{"compound": "amorphous InGaZnO4 quenched at 270 K/ps", "system": "O atom (bonded to 1 In, 1 Ga and 1 Zn; 3.34 Å from the defect) at an O vacancy (charge 0; the missing O was bonded to 1 In, 1 Ga and 2 Zn; nearest metals Ga at 1.5 Å, In at 1.9 Å, Zn at 2.2 Å, Zn at 2.5 Å and In at 3.5 Å)", "method": "r2SCAN", "remark": "not checked against measurements; a learned potential made the glass; with the core hole its sign may differ", "initial-state O 1s core-level binding energy shift relative to the O average in the defect-free film [eV]": 0.55, "initial-state O 1s core-level binding energy shift relative to the same atom in the defect-free structure [eV]": 0.19}
{"compound": "monolayer MoS2, with one top S in 16 missing", "system": "etch step HF(g) → F (on 1 Mo) + H (on 2 Mo) (HF splitting its H-F bond, starting over Mo and S), 1.40 nm² cell", "method": "transition-state theory on r2SCAN+rVV10", "remark": "not checked against measurements", "decadic logarithm of the barrier-crossing frequency per vacant site in s⁻¹ from the gas at 1 Torr and 25 °C": -0.2, "decadic logarithm of the barrier-crossing frequency per vacant site in s⁻¹ from the gas at 1 Torr and 250 °C": 1.0, "decadic logarithm of the barrier-crossing frequency per vacant site in s⁻¹ from the gas at 1 Torr and 600 °C": 1.8, "log10 of the rate constant in s⁻¹ for reaction from the adsorbed state at 25 °C": 4.8, "log10 of the rate constant in s⁻¹ for reaction from the adsorbed state at 250 °C": 7.4}
{"compound": "amorphous SiO2 surface bearing 4.1 OH groups per nm²", "system": "reaction PH2(tBu) → C4H10P* + H* (by P-H scission, with the H going to the surface's O, opening one of the surface's Si-O bonds; PH2(tBu) = (tert-butyl)phosphine), 1.45 nm² cell", "method": "rev-vdW-DF2//r2SCAN+rVV10", "remark": "r2SCAN+rVV10 missed its lab check on barriers; a lower path may exist; one patch of a glass that a learned potential made; the slab has a lower form", "barrier height measured from the adsorbed state [eV]": 2.37, "saddle-point energy relative to the isolated reactants [eV]": 1.56}
{"compound": "Pd2Si", "space_group": "P-62m", "system": "N migration by the interstitial mechanism, at the highest saddle for diffusion along [001], N next to 1 Si and 2 Pd, host Si displaced off the lattice sites", "method": "r2SCAN", "q_Bader(N) [e]": -1.48, "QTAIM atomic basin volume of N [Å^3]": 10.4}
{"compound": "N dangling bond with three Ga back bonds close to the interface of Al2O3 on (0001) GaN", "system": "1.1 Å into the GaN from interface 2, the N face, (000-1), of GaN against Al2O3, total charge +1, reaction: among the atoms of N-H + H on an anion, a step that breaks N-H and O-H and forms N-H, Al-O and O-H", "method": "r2SCAN", "remark": "one path at one site in one model; a more direct path may be much lower; not checked against measurements", "transition state (TS) energy with the zero set at the non-interacting neutral dangling bond, gas-phase H2 and GaN valence-band-edge hole [eV]": -2.32}
{"compound": "AlF2I(ads) → AlF2(ads) + I(ads) on IrAl(110) with mixed Al/Ir termination", "method": "harmonic transition-state theory on RPBE//rev-vdW-DF2", "remark": "a pose with a barely broken bond is lower; DFT didn't follow the whole path", "log10 of the rate constant of the forward reaction in s⁻¹ at 200 °C": 12.0, "log10 of the rate constant of the forward reaction in s⁻¹ at 300 °C": 12.1, "log10 of the rate constant of the forward reaction in s⁻¹ at 400 °C": 12.1}
{"compound": "conversion of adsorbed CH3C(CH)CC(CH)CH3 and adsorbed oxygen into adsorbed CH3C(C)CC(CH)CH3 and adsorbed OH on Ru(10-11)", "method": "rev-vdW-DF2", "remark": "close to its periodic image, so may depend on the cell's size", "breaking C-H bond distance at the TS [Å]": 1.33, "H–O distance in the transition state, forming bond [Å]": 1.34, "magnitude of the imaginary frequency at the transition state in the rigid-slab approximation [cm⁻¹]": 1448, "net QTAIM charge on the adsorbate in the transition state [e]": -1.58, "change in forward activation energy on including zero-point energy [eV]": -0.15}
{"compound": "Ir", "space_group": "#225", "system": "(701)-oriented surface, unreconstructed, vicinal to (100)", "method": "LDA on rescaled PBEsol geometries", "remark": "not checked against measurements", "work function φ [eV]": 5.72, "measured": "Ir (fcc, Fm-3m): work function = 5.27 eV"}
{"compound": "bare Cu(111)", "system": "Si atom (bonded to 2 H, and to 3 Cu of the surface) of intact adsorbed Si3H8, coverage 1.14 per nm²", "method": "PBEsol ΔSCF on r2SCAN+rVV10 geometries", "remark": "its lab check passed, but had no case like this; partly dissociated, with a bond stretched by over 18%", "Si 2p3/2 core-electron binding energy (CEBE) from EF on a scale anchored to one measured line [eV]": 99.80}
{"compound": "La2B3Br", "space_group": "P-6m2", "system": "r2SCAN structure", "method": "r2SCAN+SOC + Boltzmann transport with a constant relaxation time", "remark": "the same calculation in r2SCAN missed its lab check on Hall coefficients for a constant mean free path; the mean Hall coefficient's sign depends on the scattering that is assumed", "ordinary low-field Hall coefficient RH for B ∥ a at 295 K (negative for electrons) [×10⁻¹⁰ m³/C]": 2.75, "normal Hall coefficient at 295 K in a weak magnetic field parallel to c (negative for n-type conduction) [×10⁻¹⁰ m³/C]": 29.4, "ordinary RH at 295 K (low-field limit, directional average, negative if electron-like) [×10⁻¹⁰ m³/C]": 11.6}
{"compound": "amorphous Ta2O5 surface bearing 4.7 OH groups per nm²", "system": "inhibitor layer of bis(dimethylamino)dimethylsilane (bound by SiMe2(NMe2)2 + H* → SiC4H12N* + C2H7N), 1.27 nm² cell", "method": "optB88-vdW//r2SCAN+rVV10", "remark": "r2SCAN+rVV10 missed its lab check on layers' densities and losses; one patch of a glass that a learned potential made; the slab has a lower form", "number of molecules per unit area at saturation (until sites run out or further molecules gain over 1.0 eV less than the first) [molecules per nm²]": 3.1}
{"compound": "Cl-covered GaAs(110) at a coverage of 8.9 Cl atoms/nm², starting from the clean surface", "system": "reaction Cl(g) → Cl(surface), 1.35 nm² cell", "method": "r2SCAN+rVV10", "remark": "this method missed its lab check on metals; a rebuilt layer, which a real surface needn't reach", "avg. reaction energy, zero to current coverage [eV]": -3.10}
{"compound": "an α-In2Se3-type monolayer of In2Se3", "system": "at -4% biaxial strain, in a form with sixfold metals and the middle anion centred (AbCaB), on the polar form's lattice", "method": "LDA", "remark": "not checked against measurements", "energy measured from that of the polar configuration [meV per 5-atom cell]": -96.74}
{"compound": "Si", "system": "Pd_i", "method": "HSE06", "remark": "a lower state may be missing; a further charge may be stable; this method missed its lab check", "sole stable charge state [e]": 0.00}
{"compound": "Ta(NH)Cl3 on N-terminated ε-TaN(10-11)", "method": "RPBE//rev-vdW-DF2", "remark": "the same calculation in rev-vdW-DF2 missed its lab check; some starts fell apart, so it may be short-lived", "formation energy (reference phases: Ta(s), HCl(g), NH3(g), H2(g)) [eV]": -5.70}
{"compound": "bilayer of WSSe (Se-W-S from the bottom) on MoSe2 in AbA AbA stacking", "system": "sites lettered from the bottom, anions in capitals, strained to a common lattice", "method": "HSE06-D3(BJ) on r2SCAN+rVV10 geometries", "remark": "not checked against measurements", "potential step (top vacuum minus bottom vacuum) [mV]": -719.2}
{"compound": "[1-10] Σ3 asymmetric tilt GB of face-centered cubic Au, boundary plane (441)/(225)", "method": "r2SCAN", "shortest gold-gold distance [Å]": 2.79}
{"compound": "gas-phase dissociation IrMe2 → IrMe + CH3", "method": "PBE0-D3(BJ)//ωB97X-D3(BJ)", "remark": "not checked against measurements", "bond dissociation energy (BDE) at 0 K [eV]": 2.69}
{"compound": "gaseous Ru(allyl)I(CO)", "system": "name: (allyl)(carbonyl)iodoruthenium", "method": "B2GP-PLYP-D3(BJ)//ωB97X-D3(BJ)", "remark": "not checked against measurements", "IP_vert [eV]": 8.42, "adiabatic ionisation energy [eV]": 8.11, "EA (adiabatic) [eV]": 1.81}
{"compound": "C in place of one Sc atom 4.8 Å below the Sc-terminated ScSi(010) surface", "system": "axes c < a < b, C relaxes off the site", "method": "RPBE on rescaled rev-vdW-DF2 geometries", "remark": "the same calculation in rev-vdW-DF2 missed its lab check on pure metals; run without spin, though it may be magnetic; metastable, as the impurity lies lower away from the site", "substitution energy of C for Sc (C referenced to gas-phase CH4 minus 2 H2, Sc to solid Sc) [eV]": 6.16}
{"compound": "SiMe2(NMe2)2 adsorbed on β-Si3N4(0001) with 6.0 OH and 6.0 NH per nm²", "system": "coverage 0.67 per nm², intact", "method": "r2SCAN+rVV10", "remark": "the surface is metastable, as it has a lower form", "E_def,surf [eV]": 0.45, "adsorbate deformation energy [eV]": 0.16, "interaction energy between the deformed adsorbate and the deformed surface [eV]": -1.60, "Ec^nl contribution to E_ads [eV]": -0.48}
{"compound": "COOH* dissociation to CO* and OH* on the silicon-terminated hexagonal MoSi2(10-11) surface", "method": "harmonic transition-state theory on optB88-vdW//rev-vdW-DF2", "remark": "the same calculation in rev-vdW-DF2 missed its lab check on barriers; the surface itself rearranges", "log10 of the rate constant of the forward reaction in s⁻¹ at 200 °C": 3.9, "log10 of the rate constant of the forward reaction in s⁻¹ at 300 °C": 5.5, "log10 of the rate constant of the forward reaction in s⁻¹ at 400 °C": 6.7}
{"compound": "the gas-phase reaction Hf(CH3)2Cp2 → HfCp2 + C2H6", "method": "r2SCAN-D4//PBE0-D3(BJ)", "remark": "not checked against measurements; a ground state's spin is unsure", "ΔrH(298 K) [kJ mol⁻¹]": 214.4}
{"compound": "gas-phase ion-pair formation e⁻ + n-C3F7I → CF2ICF2⁻ (as loosely held pieces) + CF3⁺ + e⁻", "system": "parent molecule: heptafluoro-1-iodopropane", "method": "ωB97M-V//ωB97X-D3(BJ)", "remark": "not checked against measurements", "reaction threshold energy from thermochemistry at 0 K [eV]": 9.66}